Q: What does r²SCAN give for a Zn atom (neighbours O at 1.98, 1.99, 1.99 and 2.05 Å; nearest metal Zn at 3.00 Å; 2.2 Å from the defect) at an O vacancy (charge +2; the missing O was bonded to 1 In, 1 Ga and 2 Zn; nearest metals Ga at 2.0 Å, Zn at 2.1 Å, Zn at 2.2 Å, In at 2.4 Å and Ga at 3.5 Å) in amorphous InGaZnO4 (a-InGaZnO4) (remark: such values missed their lab check; a learned potential made the glass)?
A: The nuclear quadrupole coupling constant C_Q of ⁶⁷Zn is 22.3 MHz and the asymmetry parameter η of the electric field gradient tensor is 0.66.

Task: estimate the LAK on r²SCAN geometries result for a Zn atom (bonded to 4 O at 2.00 to 2.11 Å) in amorphous In-Zn-O with In:Zn = 1:3 (defect-free quenched configuration #4) (remark: such values missed their lab check; a learned potential made the glass).
Answer: nuclear quadrupole coupling constant C_Q of ⁶⁷Zn -18.0 MHz